Simulation summary

Task: estimate the DD-r²SCANH result for neutral V(K) (6-fold site) in AsF6HK2 (space group P1) (cell size N_atoms = 30) (remark: doubtful).
Answer: computed largest energy gap near the Fermi level 6.315 eV

Q: What does DFT-HSE06 give for AsGa5P2Sb2 (space group C2)?
A: The computed largest energy gap near the Fermi level is 0.915 eV and the computed occupied-unoccupied gap is 0.915 eV.